Calculations on a periodically ordered alloy containing 1 Sn_Ge per 16 Ge lattice sites in Ge (Fd-3m) (charge-neutral Ge₁₅Sn cell with R3m symmetry, under [111] uniaxial tensile stress, remaining stresses zero) with DFT-PBEsol yield a true tensile stress (at 1% tensile strain) of 1.23 GPa, a true tensile stress (at 2.5% tensile strain) of 2.97 GPa, a true tensile stress (at 5% tensile strain) of 5.82 GPa, a true tensile stress (at 7.5% tensile strain) of 8.13 GPa, a true tensile stress (at 10% tensile strain) of 10.1 GPa and a true tensile stress (at 12.5% tensile strain) of 11.4 GPa.